First-principles data

LiMoS2 [P-1] | r2SCAN | elastic stiffness constant C11 118 GPa | elastic stiffness constant C12 42.1 GPa | elastic stiffness constant C13 40.7 GPa | elastic stiffness constant C22 216 GPa | elastic stiffness constant C23 52.5 GPa | elastic stiffness constant C33 209 GPa